- AlH(CH<sub>3</sub>)Br* → Al(CH<sub>3</sub>)Br* + H* on Al/Sc-terminated Al<sub>3</sub>Sc(111): harmonic transition-state theory on rev-vdW-DF2 (remark: this method missed its lab check on barriers) log10 of the forward rate constant in s⁻¹ at 200 °C 13.0, log10 of the forward rate constant in s⁻¹ at 300 °C 13.1, log10 of the forward rate constant in s⁻¹ at 400 °C 13.1, log10 of the reverse rate coefficient in s⁻¹ per surface site at 300 °C, for unit coverages of the reacting species 9.8, log10 of the reactive sticking probability at 300 °C 0.0
- clean GaSb (110), reaction Bi (adatom) + Sb (top layer) → Bi (top layer) + Sb (adatom) (an adatom's exchange into the top layer), 1.58 nm² cell: r²SCAN+rVV10 (remark: not checked against measurements) reaction energy 0.25 eV
- non-crystalline In–Ga–Zn oxide with [In]:[Ga]:[Zn] = 4:2:3, Zn atom (neighbours O at 1.99, 2.00 and 2.02 Å; H at 1.57 Å; nearest metal In at 3.06 Å; 1.57 Å from the defect) at interstitial H (charge -1; as H on metal; nearest metals Zn at 1.6 Å, In at 2.1 Å, In at 2.9 Å, In at 3.0 Å and In at 3.1 Å): r²SCAN ΔSCF (remark: not checked against measurements; a learned potential made the glass; usually not the lowest form at this charge; without the cell's charged background, about 0.2 eV higher per unit of positive charge) Zn 2p core-level shift (CLS) from the mean Zn binding energy in the pristine film 0.11 eV
- clean Mo(110) surface, reaction [C5H7O2]* + Ru(EtCp)2 → EtCp* + [C5H7O2]Ru(EtCp)* (Ru(EtCp)2 = bis(ethylcyclopentadienyl)ruthenium) at a full inhibitor layer of acetylacetone (enol) (bound by Hacac → C5H7O2* + ½ H2; 3.3 per nm²), 1.54 nm² cell, gas at 10 Pa: transition-state theory on rev-vdW-DF2//r²SCAN+rVV10 (remark: not checked against measurements; from a constrained structure, not a true saddle; the final products' energy is unknown; with estimated vibrations) base-10 logarithm of the per-site net rate in s⁻¹ at 150 °C, assuming no competing reactions -58.4, base-10 logarithm of the per-site net rate in s⁻¹ at 250 °C, assuming no competing reactions -47.5, base-10 logarithm of the per-site net rate in s⁻¹ at 350 °C, assuming no competing reactions -40.1
- vitreous Sc<sub>2</sub>O<sub>3</sub>, reaction Sc-O + H2O → Sc-OH + H-O of one molecule with one Sc-O bond, at one 2.31 Å bond picked as typical, with the attacked Sc bonded to 7 O, and the leaving O to 4 Sc at angles of 90°, 100° and 132° to the bond, with the molecule beside it, before it reacts: r²SCAN+rVV10 (remark: a learned potential made the glass; other bonds change too) distance between the attacked Sc and the leaving O 2.34 Å, internuclear distance r between the attacked scandium and the oxygen of the attacking molecule 3.27 Å, d(O_molecule–H_transferred) 1.09 Å, r(leaving O···transferred H) 3.28 Å
- reaction Rh(hfac)(CO)* → Rh(hfac)* + CO* on Rh(111), hfac: hexafluoroacetylacetonate: harmonic transition-state theory on rev-vdW-DF2 (remark: this method missed its lab check on barriers) log10 of the forward rate constant in s⁻¹ at 200 °C 7.9, log10 of the forward rate constant in s⁻¹ at 300 °C 8.7, log10 of the forward rate constant in s⁻¹ at 400 °C 9.3, log10 of the reverse rate coefficient in s⁻¹ per surface site at 300 °C, for unit coverages of the reacting species 10.3
- cubic rhodium aluminide (space group Pm-3m), isolated [110] nanowire with a diameter of 1.83 nm, made, 84 atoms per repeat, as Al42Rh42: r2SCAN (remark: not checked against measurements) energy per atom relative to the bulk crystal at 0 K 0.452 eV atom⁻¹, excess energy per unit nominal surface area at 0 K 2.51 J/m2
- β-Si<sub>3</sub>N<sub>4</sub>(0001) slab carrying 6.0 OH and 6.0 NH surface groups per nm², reaction O-H* + HfCp2Me2 → O-Hf(C5H5)Me2* + CpH (HfCp2Me2 = bis(cyclopentadienyl)dimethylhafnium), 1.50 nm² cell: HSE06-D3(BJ)//r²SCAN+rVV10 (remark: not checked against measurements; the slab has a lower form) reaction energy to the adsorbed products, relative to the separated reactants -0.86 eV, E(separated products) − E(separated reactants) -0.49 eV, by-product desorption energy 0.37 eV
- amorphous In-Zn oxide (In:Zn = 2:1), O atom (bonded to 3 In and 1 Zn; 3.59 Å from the defect) at an O vacancy holding one H (charge +1; as H on metal; the missing O was bonded to 3 In and 1 Zn; nearest metals Zn at 2.2 Å, In at 2.2 Å, In at 2.3 Å, In at 2.3 Å and Zn at 3.4 Å): r2SCAN (remark: such values missed their lab check; a learned potential made the glass) nuclear quadrupole coupling constant C_Q of ¹⁷O 3.35 MHz, EFG tensor asymmetry 0.06
- HCl adsorbed on fluorinated hexagonal La2O3(0001), with 15.0 F per nm², coverage 0.83 per nm², intact: rev-vdW-DF2//r²SCAN+rVV10 (remark: not checked against measurements; one of several forms of this termination; the surface is metastable, as it has a lower form; at best metastable, as a reacted form is lower in r2SCAN+rVV10) adsorption energy E<sub>ads</sub> (negative = exothermic) -0.35 eV
- Si(001)-2x1:H containing one C atom in the subsurface position right below the reaction site, reaction GeH4(g) + H* → GeH3* + H2(g) (exchange with a surface group; the molecule's Ge atom gives one of its own H atoms to the leaving group, and takes the surface's) at a surface Si atom, 2.36 nm² cell: transition-state theory on ωB97M-V//r²SCAN+rVV10 with a CCSD(T) cluster correction (remark: not checked against measurements) log10 of the gas-surface reaction rate in s⁻¹ per free site at a reactant gas pressure of 1 Torr and 400 °C -9.8, log10 of the gas-surface reaction rate in s⁻¹ per free site at a reactant gas pressure of 1 Torr and 600 °C -6.3, log10 of the gas-surface reaction rate in s⁻¹ per free site at a reactant gas pressure of 1 Torr and 800 °C -4.1, log10 of the gas-surface reaction rate in s⁻¹ per free site at a reactant gas pressure of 1 Torr and 1000 °C -2.5, log₁₀ of the first-order rate constant for reaction from the adsorbed state, in s⁻¹, at 400 °C -2.4, log₁₀ of the first-order rate constant for reaction from the adsorbed state, in s⁻¹, at 600 °C 1.4
- gas-phase dissociative ionization e⁻ + AlMe2(CH2SiMe3) → AlMe(CH2SiMe3) + CH3⁺ + 2 e⁻: B2GP-PLYP-D3(BJ)//ωB97X-D3(BJ) (remark: not checked against measurements) thermodynamic threshold energy at 0 K 13.23 eV
- amorphous indium-zinc oxide (1:1 In:Zn), O atom (of a hydroxyl; neighbours In at 2.15 Å (which has 6 O), In at 2.16 Å (5 O), In at 2.64 Å (6 O); H at 0.970 Å; 0.97 Å from the defect) at interstitial H (charge +1; as a hydroxyl; nearest metals In at 2.5 Å, In at 2.6 Å, In at 2.9 Å, In at 3.2 Å and Zn at 3.2 Å): LAK on r²SCAN geometries (remark: such values missed their lab check; a learned potential made the glass; includes a lasting rearrangement of the glass) nuclear quadrupole coupling constant C_Q of ¹⁷O -6.63 MHz, EFG tensor asymmetry 0.50
- amorphous SiO<sub>2</sub> with 4.1 OH/nm², reaction O-H* + O-Hf(OMe)3* → (O)2Hf(OMe)2* + MeOH (later ligand exchange; following O-H* + Hf(OMe)4 → O-Hf(OMe)3* + MeOH; the grafted Hf is bonded to one O and two OH of the surface), 1.45 nm² cell: transition-state theory on rev-vdW-DF2//r²SCAN+rVV10 (remark: r2SCAN+rVV10 missed its lab check on barriers; one patch of a glass that a learned potential made; the products lie above the transition state) log₁₀ of the first-order rate constant for barrier crossing at 100 °C, in s⁻¹ 11.0, log₁₀ of the first-order rate constant for barrier crossing at 200 °C, in s⁻¹ 11.3, log₁₀ of the first-order rate constant for barrier crossing at 300 °C, in s⁻¹ 11.5, log₁₀ of the first-order rate constant for barrier crossing at 400 °C, in s⁻¹ 11.7
- free pair of neutral lithium and sulfur atoms, lowest electronic state found, classical scattering by the repulsive part of the potential, by centre-of-mass energy: scalar-relativistic r²SCAN (remark: not checked against measurements) transport cross section at 100 eV 1.39 Å², transport cross section at 300 eV 0.672 Å², transport cross section at 1000 eV 0.247 Å², transport cross section at 3000 eV 0.0761 Å²
- the reaction SiH3I* → SiH2I* + H* on Si/Ti-terminated Ti5Si3(0001): rev-vdW-DF2 (remark: the program warned about an electronic state; the barrier may be too low, as DFT didn't follow the whole path; it probably has a faster way to split) length of the breaking Si-H bond in the transition state 2.11 Å, absolute value of the transition-state imaginary frequency, frozen slab 325 cm^-1, q<sub>ads</sub>(TS), net Bader charge -1.20 e, E<sub>ZPE</sub>(TS) − E<sub>ZPE</sub>(IS) -0.09 eV
- the reaction Al(N(CH3)2)3* → Al(N(CH3)2)2* + N(CH3)2* on Al-terminated γ-TiAl(110): r²SCAN+rVV10//rev-vdW-DF2 (remark: this method puts whole depositions too far uphill; the slab's lower magnetic state isn't used) ΔE of reaction with adsorbates at infinite separation -0.31 eV
- gas-phase reaction Ba(OiPr)2 → BaH(OiPr) + Me2CO: CCSD(T)//PBE0-D3(BJ) (remark: not checked against measurements) reaction enthalpy at 298 K 219.5 kJ mol⁻¹
- (0001)-oriented α-Al<sub>2</sub>O<sub>3</sub> with a hydroxylated surface, 15.3 bridge-bonded OH per nm², reaction O-H* + RuCp2 → O-Ru(C5H5)* + CpH (first ligand exchange), 1.37 nm² cell: rev-vdW-DF2//r²SCAN+rVV10 (remark: not checked against measurements) precursor-state adsorption energy before reaction (negative = bound) -0.69 eV, E(separated products) − E(separated reactants) 1.68 eV, reaction energy at the most stable site found, from separated reactants to separated products 1.46 eV, reaction energy from separated reactants to adsorbed products, before desorption 2.52 eV
- amorphous-phase InGaZnO<sub>4</sub>, Zn atom (bonded to 4 O; 3.13 Å from the defect) at an O vacancy holding one H (charge -1; as H on metal; the missing O was bonded to 1 In, 2 Ga and 1 Zn; nearest metals Ga at 2.0 Å, Zn at 2.0 Å, Ga at 2.2 Å, In at 2.4 Å and Zn at 3.3 Å): HSE06 on r²SCAN geometries (remark: such values missed their lab check; a learned potential made the glass; it may ionize in a larger cell; metals trap two of the electrons, and in HSE06 such forms are almost never as stable as charge +1; the sign means little, as η is near 1) ⁶⁷Zn quadrupolar coupling constant C_Q -18.3 MHz
- the aqueous cleavage of the Si-O bond of Si(OH)3-OAs(OH)2 (a cluster model of arsenic-doped oxide) by water (helped by H3PO4), 3 further explicit waters, etchant at 1 mol/L, associative path: LC-ωPBE-D3(BJ)/SMD//B3LYP-D4 (remark: this method missed its lab check) Gibbs free energy of the reactant complex relative to the separated reactants at 25 °C 23.7 kJ mol⁻¹, ΔG of the first intermediate (adduct) vs. separated reactants at 25 °C 56.1 kJ mol⁻¹, relative Gibbs energy of TS2 (hydrogen transfer, 25 °C, separated reactants as zero) 68.0 kJ mol⁻¹, second-intermediate free energy referenced to the free reactants (adduct, 25 °C) 69.5 kJ mol⁻¹, Gibbs free energy at 25 °C of the 3rd activated complex (Si-O bond scission plus 2 hydrogen transfers) minus that of the isolated reactants 71.5 kJ mol⁻¹, ΔG of the product complex vs. separated reactants (25 °C) 22.1 kJ mol⁻¹
- an antiparallel bilayer of ZrSe2 in AbC AcB stacking, under a vertical pressure of 4 GPa, sites lettered from the bottom, anions in capitals: LDA (remark: not checked against measurements) spacing of the atomic planes bounding the van der Waals gap 2.621 Å, dipole potential step (upper vacuum relative to lower vacuum) 132.5 mV, interlayer shear mode frequency in the rigid-layer approximation 22.2 cm^-1, LB mode frequency (rigid-layer approximation) 56.3 cm^-1, atom-averaged electrostatic potential of the upper layer minus that of the lower layer 102.1 mV
- thermal ALD of Ir on Ir(211) from Ir(CH2CHCH2)(CO)3, then N2H4, doses: 10 Pa for 2 s then 100 Pa for 10 s, with 5 s purges: a mean-field microkinetic model on optB88-vdW//rev-vdW-DF2 (worse than guessing on published processes) (remark: this model missed its lab check; every site acts as a step edge in the model; the precursor already loosens a ligand as it lands; the model has no sink for the precursor's carbon, so any that stays limits growth; unlimited, CVD-like growth from an endless supply of gas, with solid C favoured) net Ir atom uptake per ALD cycle at 300 °C 72 atoms/nm², net Ir atom uptake per ALD cycle at 400 °C 280 atoms/nm²
- substitutional F at the O site in a-InGaZnO with In:Ga:Zn = 1:1:2, at an O site originally bonded to Ga at 1.80 Å, Ga at 1.88 Å, Zn at 1.96 Å: HSE06 (relaxed in HSE06) (remark: a learned potential made the glass; not checked against measurements; one site in one model) transition level (+1/−1) below E<sub>c</sub> -0.43 eV